Relaxed structures from a DFT study of these cases:
- a Si vacancy with added 3 H near the interface of nitrided SiO2 on 4H-SiC(11-20)
- a Si vacancy near the interface of nitrided SiO2 on 4H-SiC(11-20)

They can include metastable forms and reference structures, such as a clean host or a free molecule. Learned potentials proposed many of the starting structures, and made any amorphous part.

A periodic cell (C68H7N12O60Si106, charge +1), relaxed in r2SCAN:
253
Lattice="10.6618 0 0 0 10.0772 0 0.2082 1.0451 27.3764" pbc="T T T"
Si 2.63 0.181 0.6
C 2.721 2.142 0.565
Si 0.945 2.894 0.638
Si 8.01 0.411 0.733
Si 9.947 5.399 0.687
Si 6.192 7.829 0.712
C 6.297 9.702 0.704
Si 6.267 2.867 0.786
Si 4.584 5.299 0.779
Si 0.927 7.854 0.775
N 7.852 2.162 0.912
N 6.209 4.62 0.901
N 0.872 4.656 0.856
N 4.618 7.052 0.906
N 10.002 7.149 0.904
N 0.999 9.618 0.853
C 0.037 2.142 2.136
C 8.929 4.681 2.129
C 3.613 9.673 2.131
Si 0.069 0.253 2.173
Si 5.37 0.278 2.201
C 5.344 2.161 2.249
Si 3.579 2.758 2.204
Si 8.908 2.791 2.179
C 3.578 4.656 2.222
Si 1.814 5.287 2.205
Si 7.16 5.299 2.201
C 1.867 7.168 2.224
C 7.198 7.186 2.156
Si 3.639 7.767 2.208
Si 8.972 7.813 2.184
C 8.956 9.714 2.164
Si 2.713 0.234 3.712
Si 8.063 0.264 3.738
C 2.689 2.133 3.731
Si 0.914 2.767 3.723
Si 9.816 5.298 3.729
Si 6.29 7.815 3.733
C 0.932 9.702 3.745
C 6.28 9.706 3.733
C 8.059 2.166 3.756
Si 6.266 2.783 3.765
C 0.928 4.66 3.752
C 6.279 4.676 3.764
Si 4.488 5.29 3.762
C 4.51 7.191 3.767
C 9.823 7.199 3.755
Si 0.949 7.809 3.755
Si 0.054 0.256 5.284
Si 5.387 0.257 5.273
C 0.045 2.15 5.28
C 5.376 2.152 5.294
Si 3.594 2.767 5.275
Si 8.933 2.778 5.292
C 3.597 4.657 5.293
C 8.932 4.667 5.28
Si 1.82 5.289 5.285
Si 7.157 5.299 5.293
C 1.832 7.187 5.292
C 7.167 7.193 5.279
Si 3.611 7.814 5.287
Si 8.941 7.817 5.288
C 3.607 9.702 5.269
C 8.939 9.705 5.286
Si 8.047 0.26 6.822
C 2.711 2.15 6.825
C 8.043 2.155 6.837
Si 0.935 2.774 6.816
Si 6.265 2.778 6.826
C 0.934 4.662 6.827
C 6.268 4.667 6.834
Si 4.49 5.294 6.824
Si 9.822 5.297 6.819
C 4.493 7.19 6.826
C 9.826 7.192 6.83
Si 0.94 7.815 6.82
Si 6.267 7.82 6.808
C 0.941 9.703 6.833
C 6.27 9.706 6.817
Si 2.717 10.335 6.815
C 7.16 7.195 8.344
C 5.377 2.152 8.361
C 10.709 2.152 8.366
Si 3.602 2.776 8.363
Si 8.932 2.776 8.371
C 3.6 4.665 8.364
C 8.931 4.666 8.368
Si 1.824 5.295 8.355
Si 7.156 5.301 8.366
C 1.827 7.191 8.355
Si 3.605 7.818 8.355
Si 8.934 7.816 8.358
C 3.604 9.706 8.366
C 8.94 9.704 8.371
Si 5.384 10.337 8.352
Si 10.715 10.337 8.371
C 2.71 2.152 9.918
C 8.044 2.153 9.925
Si 0.936 2.774 9.898
Si 6.258 2.778 9.894
C 0.932 4.663 9.898
C 6.266 4.662 9.905
Si 4.495 5.295 9.892
Si 9.815 5.295 9.901
C 4.5 7.192 9.888
C 9.828 7.191 9.902
Si 0.952 7.82 9.888
Si 6.264 7.828 9.892
C 0.945 9.705 9.931
C 6.274 9.71 9.891
Si 2.724 10.337 9.912
Si 8.049 10.336 9.902
C 7.249 7.123 11.286
C 10.718 2.149 11.45
C 5.375 2.183 11.423
Si 3.601 2.784 11.448
C 3.611 4.663 11.432
Si 1.838 5.292 11.412
Si 7.139 5.284 11.448
C 1.844 7.198 11.406
Si 3.655 7.823 11.433
Si 8.956 7.828 11.449
Si 5.407 10.34 11.436
Si 8.932 2.768 11.464
C 8.928 4.657 11.458
C 3.607 9.72 11.466
C 8.956 9.711 11.466
Si 10.729 10.337 11.473
C 6.287 9.872 12.944
Si 8.001 10.341 12.936
Si 0.916 2.744 13.002
Si 6.249 2.771 12.988
C 0.94 4.647 12.97
C 6.273 4.674 13.036
Si 4.492 5.317 12.964
Si 9.849 5.289 12.958
C 4.454 7.14 12.951
C 9.904 7.193 12.967
Si 1.013 7.807 12.963
Si 2.739 10.357 13.02
C 2.688 2.171 13.066
C 8.05 2.166 13.053
C 0.962 9.694 13.099
H 6.715 7.565 13.898
N 10.615 2.028 14.34
N 5.231 2.199 14.31
N 2.017 7.136 14.26
N 3.514 4.683 14.358
Si 1.88 5.384 14.389
Si 3.611 7.856 14.364
N 9.001 9.595 14.434
Si 5.399 10.503 14.362
Si 9.024 2.782 14.534
Si 3.66 2.91 14.501
Si 7.259 5.338 14.493
N 7.405 7.078 14.476
Si 8.99 7.733 14.463
C 3.699 9.693 14.535
C 9.03 4.672 14.567
Si 10.702 10.382 14.583
H 8.441 9.88 15.248
H 3.165 10.035 15.43
O 6.437 10.204 15.592
O 0.965 5.14 15.737
H 8.462 2.251 15.803
O 6.485 4.836 15.839
H 4.013 6.101 15.779
O 9.763 7.109 15.767
Si 10.027 5.483 15.938
O 4.166 7.087 15.883
O 3.142 2.56 16.031
O 0.454 9.921 16.107
O 4.199 4.694 17.155
Si 6.373 9.988 17.163
Si 5.817 4.958 17.277
Si 3.319 3.347 17.449
O 9.553 5.045 17.419
O 5.1 9.023 17.439
Si 4.671 7.495 17.491
O 7.758 9.322 17.598
Si 0.558 9.988 17.749
O 5.891 6.499 17.788
O 6.28 1.31 17.896
O 0.446 1.463 18.134
O 1.89 3.636 18.11
O 6.44 3.908 18.303
O 1.974 9.406 18.278
O 3.414 7.279 18.449
O 4.178 2.55 18.574
O 10.074 9.179 18.571
Si 5.778 2.518 18.811
Si 0.951 2.69 19.043
Si 9.873 5.027 19.007
Si 8.522 9.293 19.032
O 0.435 6.051 19.32
Si 2.761 8.476 19.354
O 10.308 3.539 19.461
O 7.888 8.029 19.804
O 8.609 5.506 19.905
O 8.247 10.606 19.942
O 4.024 9.225 20.026
O 1.817 2.178 20.293
O 6.26 2.306 20.312
O 1.804 7.892 20.511
Si 0.661 6.781 20.758
Si 8.432 6.87 20.789
Si 7.203 1.183 21.013
O 9.904 7.414 21.23
Si 4.577 9.727 21.473
O 6.162 10.098 21.476
O 3.739 0.986 21.768
Si 2.362 1.816 21.76
O 1.032 5.696 21.897
O 7.461 6.626 22.041
O 8.066 1.942 22.148
O 1.184 0.962 22.477
O 4.294 8.548 22.535
O 2.7 3.131 22.64
O 9.691 4.099 22.642
O 7.013 4.212 22.932
Si 8.335 3.271 23.056
Si 0.185 5.138 23.173
Si 6.84 5.785 23.305
O 5.304 6.291 23.564
Si 4.936 7.866 23.856
O 10.181 6.35 23.975
O 6.385 8.528 24.058
Si 1.027 10.836 24.078
Si 2.339 3.377 24.202
O 1.226 4.53 24.233
O 10.137 10.722 24.439
O 1.916 9.579 24.522
O 8.592 2.792 24.585
O 7.695 5.972 24.673
O 1.658 2.051 24.824
O 8.882 8.255 25.033
O 7.563 10.524 25.003
O 3.619 3.743 25.093
Si 9.099 6.658 25.119
O 4.004 8.215 25.142
Si 8.897 1.331 25.203
Si 7.43 8.936 25.196
Si 2.849 9.171 25.779
Si 4.048 4.002 26.627
O 9.537 6.131 26.584
O 6.91 8.408 26.625
O 3.39 10.494 26.617
O 9.167 1.313 26.787
O 5.6 3.484 26.835
H 0.409 3.627 26.78
O 4.112 5.631 26.845
O 1.879 8.373 26.799
H 5.967 11.096 27.19

A periodic cell (C68H7N12O60Si106, charge +2, net moment 1 μB), relaxed in r2SCAN:
253
Lattice="10.6618 0 0 0 10.0772 0 0.2082 1.0451 27.3764" pbc="T T T"
Si 2.644 0.159 0.583
C 2.735 2.118 0.551
Si 0.96 2.868 0.62
Si 8.025 0.387 0.712
Si 9.961 5.374 0.663
Si 6.204 7.804 0.693
C 6.312 9.677 0.692
Si 6.279 2.84 0.768
N 0.885 4.63 0.842
Si 4.598 5.273 0.761
Si 0.944 7.83 0.756
N 1.015 9.592 0.843
N 7.864 2.137 0.901
N 6.222 4.592 0.887
N 4.632 7.025 0.899
N 10.02 7.123 0.889
C 0.053 2.115 2.125
C 8.945 4.654 2.113
C 7.214 7.159 2.14
C 3.628 9.646 2.12
C 8.972 9.687 2.149
Si 0.084 0.227 2.155
Si 5.385 0.251 2.186
C 5.359 2.134 2.238
Si 3.594 2.732 2.186
Si 8.924 2.764 2.16
C 3.593 4.628 2.21
Si 1.83 5.26 2.185
Si 7.176 5.272 2.18
C 1.883 7.141 2.21
Si 3.654 7.741 2.193
Si 8.989 7.786 2.163
Si 2.729 0.205 3.694
Si 8.079 0.235 3.718
C 2.706 2.105 3.721
C 8.075 2.137 3.743
Si 0.931 2.739 3.705
Si 6.283 2.754 3.748
C 0.946 4.631 3.739
Si 4.506 5.261 3.744
Si 9.834 5.269 3.706
C 9.841 7.17 3.739
Si 0.967 7.78 3.737
Si 6.309 7.785 3.713
C 0.949 9.673 3.733
C 6.296 9.677 3.722
C 6.296 4.647 3.75
C 4.528 7.162 3.758
Si 0.07 0.225 5.266
Si 5.403 0.226 5.256
C 0.063 2.119 5.271
C 5.393 2.12 5.287
Si 3.612 2.738 5.259
Si 8.952 2.747 5.272
C 3.618 4.627 5.284
C 8.952 4.636 5.265
Si 1.84 5.259 5.266
Si 7.178 5.268 5.27
C 1.854 7.156 5.28
C 7.188 7.162 5.264
Si 3.631 7.784 5.273
Si 8.962 7.785 5.265
C 3.623 9.672 5.26
C 8.955 9.673 5.273
C 2.731 2.12 6.821
C 8.06 2.119 6.824
Si 0.954 2.743 6.799
Si 6.284 2.744 6.811
C 0.958 4.631 6.818
C 6.289 4.632 6.821
Si 4.513 5.265 6.807
Si 9.847 5.263 6.794
C 4.519 7.161 6.823
C 9.854 7.157 6.811
Si 0.968 7.781 6.803
Si 6.293 7.785 6.788
C 0.957 9.67 6.823
C 6.285 9.672 6.81
Si 2.732 10.304 6.796
Si 8.062 10.303 6.8
Si 8.95 2.738 8.346
Si 3.62 2.75 8.35
Si 1.853 5.262 8.338
Si 7.183 5.268 8.334
C 1.868 7.157 8.35
C 7.182 7.161 8.329
Si 3.641 7.788 8.35
Si 8.962 7.774 8.327
Si 5.395 10.294 8.336
Si 10.722 10.3 8.349
C 0.064 2.116 8.356
C 5.395 2.116 8.37
C 3.63 4.638 8.362
C 8.956 4.626 8.351
C 3.614 9.678 8.361
C 8.948 9.665 8.359
C 2.726 2.139 9.92
C 8.052 2.103 9.909
Si 0.945 2.738 9.883
Si 6.283 2.755 9.88
C 0.967 4.623 9.894
C 6.296 4.642 9.897
Si 9.855 5.249 9.87
Si 4.522 5.278 9.881
C 9.872 7.145 9.868
C 4.547 7.172 9.921
Si 0.974 7.777 9.862
Si 6.33 7.756 9.879
C 6.283 9.649 9.899
C 0.939 9.668 9.917
Si 2.709 10.32 9.883
Si 8.05 10.288 9.879
N 7.324 7.059 11.203
C 10.714 2.092 11.441
Si 8.934 2.706 11.435
Si 3.607 2.791 11.447
C 8.95 4.598 11.435
Si 1.866 5.258 11.407
Si 7.209 5.311 11.381
C 1.856 7.162 11.408
Si 8.95 7.721 11.366
Si 3.626 7.823 11.423
C 3.573 9.712 11.441
Si 5.353 10.312 11.381
C 5.387 2.149 11.457
C 3.667 4.687 11.453
C 8.911 9.613 11.455
Si 10.7 10.271 11.456
Si 6.313 2.833 12.918
Si 9.887 5.199 12.928
C 9.859 7.096 12.915
Si 0.982 7.747 12.945
C 6.144 9.61 12.938
Si 7.962 10.198 12.942
C 8.006 2.049 13.041
Si 0.907 2.694 12.992
C 0.974 4.596 12.966
C 6.355 4.753 13.013
Si 4.558 5.391 12.991
C 4.559 7.341 13.021
Si 2.686 10.335 12.989
C 2.699 2.146 13.052
C 0.922 9.632 13.069
C 5.811 8.158 13.278
H 6.486 7.723 14.001
N 1.978 7.096 14.24
N 10.594 1.928 14.311
N 5.277 2.229 14.347
N 3.541 4.686 14.292
Si 1.91 5.365 14.396
Si 8.919 7.477 14.45
N 8.917 9.437 14.412
Si 5.29 10.387 14.381
Si 9.022 2.681 14.525
Si 3.581 2.959 14.475
Si 7.409 5.388 14.49
Si 3.526 7.853 14.504
C 3.579 9.727 14.52
C 9.095 4.557 14.556
Si 10.659 10.276 14.564
H 5.775 2.482 15.209
H 8.408 9.714 15.261
H 3.065 10.118 15.406
O 6.362 10.169 15.565
O 1.024 5.045 15.739
H 8.432 2.163 15.786
O 6.506 5.004 15.787
O 9.801 6.989 15.751
O 4.158 7.344 15.904
O 3.185 2.581 16.01
Si 10.09 5.365 15.956
O 0.406 9.856 16.084
O 4.189 4.729 17.105
Si 5.77 5.11 17.227
Si 6.365 10.064 17.181
Si 3.346 3.389 17.45
O 9.6 4.932 17.42
Si 4.618 7.627 17.433
O 5.097 9.17 17.579
O 7.76 9.386 17.558
O 6.37 1.496 17.689
O 5.866 6.636 17.724
Si 0.54 9.969 17.736
O 0.424 1.454 18.087
O 1.902 3.6 18.096
O 6.44 4.045 18.225
O 1.963 9.418 18.248
O 4.241 2.579 18.53
O 3.433 7.339 18.474
O 10.063 9.144 18.54
Si 5.85 2.622 18.724
Si 0.971 2.644 19.035
Si 9.897 4.979 19.024
Si 8.516 9.274 19.005
O 0.441 6.026 19.309
Si 2.744 8.513 19.362
O 10.347 3.501 19.495
O 7.873 7.994 19.735
O 8.612 5.473 19.877
O 8.258 10.585 19.915
O 3.947 9.326 20.054
O 6.351 2.339 20.2
O 1.861 2.1 20.252
O 1.768 7.916 20.494
Si 0.651 6.782 20.742
Si 8.417 6.848 20.746
Si 7.225 1.204 20.971
O 9.882 7.405 21.189
O 6.157 10.146 21.428
Si 4.572 9.773 21.483
Si 2.366 1.814 21.757
O 3.771 1.038 21.852
O 1.033 5.71 21.888
O 7.445 6.614 21.997
O 8.082 1.955 22.111
O 1.188 0.947 22.455
O 4.318 8.563 22.515
O 2.639 3.164 22.606
O 9.699 4.108 22.636
O 7.018 4.207 22.914
Si 8.344 3.274 23.039
Si 0.192 5.15 23.166
Si 6.842 5.783 23.277
O 5.308 6.29 23.541
Si 4.95 7.866 23.832
O 10.188 6.37 23.956
O 6.404 8.521 24.033
Si 1.026 10.827 24.058
Si 2.324 3.384 24.184
O 1.223 4.548 24.242
O 10.136 10.708 24.414
O 1.917 9.575 24.512
O 8.595 2.781 24.565
O 7.704 5.976 24.642
O 1.649 2.05 24.798
O 8.893 8.256 25.04
O 7.562 10.519 25.002
O 3.617 3.724 25.072
Si 9.106 6.657 25.102
O 4.018 8.212 25.119
Si 8.902 1.321 25.183
Si 7.436 8.928 25.182
Si 2.86 9.16 25.756
Si 4.058 3.978 26.602
O 9.544 6.112 26.564
O 6.905 8.386 26.604
O 3.403 10.478 26.603
O 9.183 1.299 26.769
O 5.609 3.458 26.82
H 0.418 3.599 26.768
O 4.123 5.606 26.832
O 1.901 8.353 26.784
H 5.981 11.071 27.178

A periodic cell (C68H7N12O60Si106, charge +3), relaxed in r2SCAN:
253
Lattice="10.6618 0 0 0 10.0772 0 0.2082 1.0451 27.3764" pbc="T T T"
Si 2.638 0.165 0.581
C 2.731 2.124 0.553
Si 0.956 2.875 0.618
Si 8.021 0.394 0.71
Si 9.956 5.381 0.662
Si 6.199 7.812 0.694
C 6.307 9.684 0.695
Si 6.276 2.849 0.769
N 0.879 4.637 0.846
Si 4.593 5.281 0.761
Si 0.937 7.837 0.757
N 1.01 9.599 0.847
N 7.859 2.144 0.906
N 6.216 4.6 0.893
N 4.628 7.032 0.904
N 10.013 7.13 0.895
C 0.048 2.123 2.127
C 8.94 4.662 2.117
C 7.207 7.168 2.147
C 3.622 9.654 2.124
Si 0.078 0.235 2.154
Si 5.378 0.259 2.185
C 5.353 2.142 2.242
Si 3.588 2.739 2.184
Si 8.919 2.773 2.16
C 3.587 4.636 2.213
Si 1.825 5.269 2.185
Si 7.171 5.281 2.181
C 1.877 7.149 2.216
Si 3.647 7.749 2.193
Si 8.982 7.795 2.164
C 8.966 9.695 2.152
Si 2.722 0.214 3.692
Si 8.073 0.243 3.717
C 2.7 2.113 3.724
C 8.069 2.145 3.748
Si 0.925 2.747 3.704
Si 6.278 2.762 3.748
C 0.94 4.639 3.743
Si 4.5 5.27 3.743
Si 9.827 5.278 3.706
C 9.834 7.178 3.746
Si 0.96 7.789 3.736
Si 6.301 7.793 3.715
C 0.942 9.681 3.737
C 6.29 9.685 3.728
C 6.289 4.655 3.756
C 4.521 7.17 3.763
Si 0.063 0.235 5.264
Si 5.395 0.235 5.255
C 0.057 2.128 5.275
C 5.386 2.129 5.293
Si 3.606 2.747 5.256
Si 8.946 2.756 5.27
C 3.61 4.636 5.289
C 8.945 4.645 5.271
Si 1.833 5.268 5.264
Si 7.171 5.277 5.271
C 1.846 7.165 5.286
C 7.179 7.172 5.276
Si 3.622 7.793 5.271
Si 8.954 7.795 5.266
C 3.616 9.681 5.264
C 8.948 9.682 5.279
C 2.724 2.13 6.826
C 8.053 2.129 6.831
Si 0.947 2.753 6.797
Si 6.278 2.755 6.809
C 0.95 4.64 6.824
C 6.281 4.643 6.829
Si 4.505 5.274 6.804
Si 9.84 5.272 6.794
C 4.51 7.17 6.83
C 9.843 7.166 6.821
Si 0.957 7.792 6.8
Si 6.283 7.794 6.791
C 0.949 9.68 6.829
C 6.278 9.682 6.819
Si 2.723 10.314 6.792
Si 8.054 10.313 6.8
Si 8.945 2.748 8.345
Si 3.612 2.762 8.347
Si 1.843 5.271 8.337
Si 7.178 5.274 8.335
C 7.174 7.169 8.348
Si 3.624 7.799 8.343
Si 8.952 7.785 8.33
Si 5.386 10.31 8.334
Si 10.713 10.311 8.347
C 5.388 2.129 8.377
C 10.719 2.125 8.362
C 3.622 4.649 8.367
C 8.949 4.635 8.359
C 1.852 7.167 8.357
C 3.606 9.689 8.366
C 8.94 9.674 8.368
C 8.047 2.114 9.918
C 2.719 2.151 9.925
Si 0.936 2.749 9.883
Si 6.28 2.765 9.88
C 0.96 4.634 9.9
C 6.291 4.657 9.91
Si 4.515 5.286 9.878
Si 9.847 5.254 9.872
C 4.534 7.181 9.926
C 9.848 7.15 9.885
Si 0.955 7.787 9.861
Si 6.313 7.773 9.874
C 0.927 9.677 9.924
C 6.277 9.663 9.913
Si 2.695 10.335 9.873
Si 8.047 10.302 9.882
N 7.276 7.101 11.272
Si 8.93 2.713 11.44
Si 3.599 2.796 11.449
C 8.943 4.613 11.448
Si 1.859 5.264 11.408
Si 7.199 5.31 11.396
C 1.845 7.169 11.409
Si 8.95 7.737 11.387
Si 3.593 7.847 11.391
C 3.56 9.724 11.44
Si 5.329 10.326 11.368
C 10.71 2.104 11.45
C 5.383 2.151 11.466
C 3.665 4.697 11.457
C 8.908 9.623 11.467
Si 10.698 10.283 11.46
Si 6.319 2.825 12.92
Si 9.887 5.207 12.941
C 9.862 7.105 12.936
Si 0.986 7.758 12.947
C 6.147 9.547 12.932
Si 0.903 2.703 12.999
C 0.977 4.605 12.973
C 6.357 4.745 13.03
Si 4.563 5.36 12.993
C 4.607 7.343 12.972
Si 7.986 10.195 12.966
Si 2.675 10.344 12.986
C 8.005 2.044 13.056
C 2.696 2.15 13.057
C 5.86 8.082 13.088
C 0.923 9.639 13.078
H 6.648 7.552 13.612
N 2.035 7.095 14.213
N 10.598 1.936 14.322
N 5.284 2.186 14.337
N 3.555 4.676 14.297
Si 1.925 5.36 14.398
N 8.932 9.445 14.433
Si 5.289 10.376 14.388
Si 9.026 2.684 14.544
Si 3.58 2.945 14.485
Si 7.41 5.368 14.522
Si 8.936 7.491 14.48
Si 3.548 7.867 14.513
C 3.588 9.724 14.509
C 9.103 4.562 14.568
Si 10.676 10.286 14.583
H 5.783 2.425 15.205
H 8.428 9.723 15.285
H 3.082 10.1 15.407
O 6.373 10.123 15.545
O 1.039 5.069 15.741
H 8.435 2.164 15.803
O 6.505 4.97 15.804
O 9.817 6.993 15.769
O 4.236 7.344 15.868
O 3.195 2.569 16.014
Si 10.102 5.366 15.977
O 0.434 9.852 16.088
O 4.189 4.718 17.11
Si 5.77 5.09 17.25
Si 6.382 10.058 17.177
O 9.602 4.92 17.425
Si 4.64 7.619 17.43
Si 3.345 3.378 17.465
O 6.359 1.503 17.64
O 5.113 9.163 17.565
O 7.781 9.394 17.55
O 5.878 6.622 17.727
Si 0.554 9.965 17.751
O 0.418 1.45 18.085
O 1.896 3.588 18.091
O 6.439 4.03 18.245
O 1.982 9.428 18.256
O 3.421 7.335 18.423
O 4.24 2.56 18.534
O 10.075 9.126 18.533
Si 5.85 2.598 18.724
Si 0.967 2.635 19.043
Si 9.894 4.969 19.038
Si 8.53 9.261 19.009
O 0.44 6.016 19.306
Si 2.758 8.497 19.357
O 10.341 3.489 19.498
O 7.875 7.977 19.716
O 8.607 5.464 19.879
O 8.273 10.568 19.917
O 3.986 9.272 20.045
O 6.354 2.292 20.188
O 1.862 2.093 20.251
O 1.776 7.899 20.478
Si 0.652 6.775 20.74
Si 8.414 6.843 20.748
Si 7.236 1.177 20.981
O 9.882 7.405 21.176
O 6.172 10.116 21.434
Si 4.585 9.746 21.483
O 3.778 1.016 21.812
Si 2.376 1.799 21.756
O 1.03 5.703 21.883
O 7.443 6.615 21.997
O 8.084 1.947 22.109
O 1.198 0.935 22.455
O 4.313 8.552 22.525
O 2.66 3.145 22.605
O 9.699 4.102 22.63
O 7.019 4.204 22.905
Si 8.344 3.27 23.038
Si 0.192 5.141 23.165
Si 6.841 5.777 23.278
O 5.307 6.282 23.546
Si 4.948 7.857 23.843
O 10.191 6.361 23.957
O 6.401 8.514 24.042
Si 1.03 10.821 24.06
Si 2.332 3.375 24.18
O 1.228 4.535 24.231
O 10.139 10.709 24.416
O 1.917 9.567 24.516
O 8.594 2.779 24.563
O 7.706 5.968 24.64
O 1.658 2.043 24.798
O 8.893 8.251 25.038
O 7.564 10.515 25.004
O 3.62 3.725 25.073
Si 9.106 6.653 25.1
O 4.018 8.205 25.131
Si 8.903 1.32 25.182
Si 7.437 8.925 25.184
Si 2.859 9.156 25.761
Si 4.056 3.983 26.601
O 9.54 6.113 26.567
O 6.911 8.388 26.612
O 3.4 10.477 26.609
O 9.18 1.305 26.772
O 5.606 3.463 26.825
H 0.412 3.605 26.769
O 4.118 5.611 26.835
O 1.897 8.354 26.792
H 5.975 11.077 27.18
